Calculated properties

r2SCAN+rVV10 on r2SCAN geometries run on (2×1)-reconstructed Si(100) surface with one H per dimer atom, of which 3.4 per nm² are then replaced with F, recoil ejection of F from the surface, outermost F atom with 1 F-Si bond to the surface, recoil along the outward surface normal, 1.18 nm² cell, 0 K (remark: the same calculation in r2SCAN missed its lab check on differences between elements' cohesive energies) finished: unrelaxed removal energy of neutral F (all atoms fixed) = 5.84 eV